We ran LAK on r2SCAN geometries on the 24 Zn atoms in a-InGaZnO4 (low density, 4.75 g/cc) (defect-free, quenched sample 6) (remark: such values missed their lab check; a learned potential made the glass) and found that its all-site mean magnitude of C_Q (eQV_zz/h) for ⁶⁷Zn is 27.9 MHz, its magnitude of the ⁶⁷Zn quadrupole coupling constant C_Q averaged over the 4 atoms with 3 O nearest neighbors is 49.9 MHz and its magnitude of the ⁶⁷Zn quadrupole coupling constant C_Q averaged over the 18 atoms with 4 O nearest neighbors is 23.9 MHz.